First-principles data

amorphous SiO2 surface model (OH coverage = 4.1 nm⁻²), band of the antisymmetric C-H stretch of CH3 bonded to Si (4 modes per cell) at the reacting site after the step O-H* + SiMe3Cl → O-SiMe2Cl* + CH4, simulation cell of 1.5 nm²
functional: r2SCAN+rVV10
remark: one small patch, and a learned potential made the glass; the product may have lower forms
d_avg of the bonds involved in the stretching mode: 1.093 Å
k∥ (Cartesian, interatomic, along the bond): 30.4 eV/Å²

Si(100)-2×1 saturated with one OH and one H per dimer (OH groups aligned on one side of the row), band of the O-H stretch of OH bonded to Si (2 modes per cell) at the reacting site before the step O-H* + Hf(NEtMe)4 → O-Hf(NEtMe)3* + HNEtMe, simulation cell of 1.2 nm²
functional: r2SCAN+rVV10
d_avg of the bonds involved in the stretching mode: 0.963 Å
k∥ (Cartesian, interatomic, along the bond): 49.2 eV/Å²

hydroxylated (111) facet of bixbyite-structured In2O3 with 3.4 bridged OH groups/nm², band of the antisymmetric Mo-O stretch of O bonded to In and Mo (2 modes per cell) at the reacting site after the step O-H* + MoO2Cl2 → O-MoO2Cl* + HCl, simulation cell of 1.8 nm²
functional: GGA-PBEsol
remark: the product may have lower forms
d_avg of the bonds involved in the stretching mode: 1.735 Å

hydroxylated monoclinic HfO2(-111), with 2.3 terminal OH and 2.3 bridging OH per nm², band of the antisymmetric W-F stretch of F bonded to W (one mode per cell) at the reacting site after the step O-H* + WF6 → O-WF5* + HF, 1.3 nm² cell
functional: r2SCAN+rVV10
remark: the product may have lower forms
d_avg of the bonds involved in the stretching mode: 1.852 Å
k∥ (Cartesian, interatomic, along the bond): 26.1 eV/Å²

hydroxyl-covered (0001) face of alpha-Al2O3 with 15.3 bridged OH groups/nm², band of the Al-O stretch of OH bonded to two Al (one mode per cell) at the reacting site after the step O-H* + MoCl5 → O-MoCl4* + HCl, simulation cell of 1.4 nm²
functional: rev-vdW-DF2
remark: the product may have lower forms
d_avg of the bonds involved in the stretching mode: 1.797 Å

bare ruthenium (0001) substrate, band of the Ru-C stretch of CH2 bonded to C and three Ru (mixed with the skeletal bend at Ru bonded to C and 9 Ru; one mode per cell) at the reacting site before the step Et* + H* → C2H6 (earlier: C2H6 dissociates at a bond to H), simulation cell of 1.0 nm²
functional: r2SCAN+rVV10
d_avg of the bonds involved in the stretching mode: 2.189 Å
k∥ (Cartesian, interatomic, along the bond): 3.6 eV/Å²
share of the assigned vibration in the band: 57 %

β-phase Si3N4 (0001) surface with areal densities of 6.0 NH2/nm² and 6.0 NH/nm², band of the antisymmetric N-C stretch of CH3 bonded to N (mixed with the skeletal bend at Si bonded to C and three N; 2 modes per cell) at the reacting site after the step N-H* + SiMe2(NMe2)2 → N-SiMe(NMe2)2* + CH4, simulation cell of 1.5 nm²
functional: GGA-PBEsol
remark: the product may have lower forms
d_avg of the bonds involved in the stretching mode: 1.444 Å

AlN(10-10) slab with a single H adsorbed on every top-layer N and a single NH2 on every top-layer Al, band of the symmetric N-H stretch of weakly hydrogen-bonded NH2 bonded to Al and Hf (one mode per cell) at the reacting site after the step N-H* + Hf(NEtMe)4 → N-Hf(NEtMe)3* + HNEtMe, simulation cell of 0.9 nm²
functional: r2SCAN+rVV10
remark: the product may have lower forms
d_avg of the bonds involved in the stretching mode: 1.022 Å
dHB(H···N): 2.24 Å

bare Co(0001), band of the symmetric C-H stretch of CH3 bonded to C (one mode per cell) at the reacting site after the step EtSH → SEt* + H* (EtSH dissociates at a bond to H), 0.8 nm² cell
functional: rev-vdW-DF2
remark: the product may have lower forms
d_avg of the bonds involved in the stretching mode: 1.103 Å